DFT results

Calculations on a 5-layer stack of WSe2 in AbA CaC BcB CbC BcB stacking (stacking listed bottom to top, anions in uppercase) with HSE06 on r²SCAN+rVV10 geometries (remark: not checked against measurements) yield a valence band maximum relative to the vacuum above (at Γ) of -5.220 eV, a share of the valence band maximum on layer 1 from the bottom of 12 %, a share of the valence band maximum on layer 2 from the bottom of 38 %, a share of the valence band maximum on layer 3 from the bottom of 32 %, a share of the valence band maximum on layer 4 from the bottom of 15 % and a share of the valence band maximum on layer 5 from the bottom of 2 %. With DFT-LDA, we obtain for AbA-BcB-AbA-BaB-AcA-stacked 5-layer WS₂ (stacking listed bottom to top, anions in uppercase) (remark: not checked against measurements) a valence band maximum relative to the vacuum above of -5.332 eV and a conduction band minimum relative to the vacuum above of -4.389 eV. With rev-vdW-DF2, we obtain for a 5-layer stack of BN in Ab Ba Ac Cb Bc stacking (stacking listed bottom to top, anions in uppercase) (remark: not checked against measurements) a valence band maximum relative to the vacuum above of -5.756 eV and a conduction band minimum relative to the vacuum above of -1.747 eV. Calculations on a 5-layer stack of MoS2 in AbA BcB CbC BcB CbC stacking (stacking listed bottom to top, anions in uppercase) with r²SCAN+rVV10 (remark: not checked against measurements) yield a valence band maximum relative to the vacuum above (at Γ) of -5.534 eV, a share of the valence band maximum on layer 1 from the bottom of 5 %, a share of the valence band maximum on layer 2 from the bottom of 26 %, a share of the valence band maximum on layer 3 from the bottom of 38 %, a share of the valence band maximum on layer 4 from the bottom of 25 % and a share of the valence band maximum on layer 5 from the bottom of 5 %. Calculations on a 6-layer stack of H-MoTe2 in AbA BcB CaC AbA BcB CaC stacking (stacking listed bottom to top, anions in uppercase) with DFT-LDA (remark: not checked against measurements) yield a valence band maximum relative to the vacuum above of -5.075 eV and a conduction band minimum relative to the vacuum above of -4.461 eV. Calculations on a bilayer of α-In2Se3 (fourfold side down) on α-In2Se3 (fourfold side up) in AcBbA CbBaC stacking (stacking listed bottom to top, anions in uppercase) with r²SCAN+rVV10 (remark: not checked against measurements) yield a valence band maximum relative to the vacuum above (at 0.30 of the way from Γ to M) of -6.702 eV, a share of the valence band maximum on layer 1 from the bottom of 50 %, a share of the valence band maximum on layer 2 from the bottom of 50 %, a conduction band minimum relative to the vacuum above (at Γ) of -5.785 eV, a share of the conduction band minimum on layer 1 from the bottom of 50 % and a share of the conduction band minimum on layer 2 from the bottom of 50 %.